Computed values

With PET-OMAD-S (machine-learned potential), we obtain for a (010)-oriented monoclinic BaScAuTe₃ surface in P2₁/m, #11 (film 13.0 angstroms in thickness) a surface energy γ of 0.46 J/m2. Calculations on a (110)-oriented tetragonal Mg₈La surface in I4/mmm, #139 (film 6.8 angstroms in thickness) with DFT-PBEsol yield a surface energy γ of 0.75 J/m2.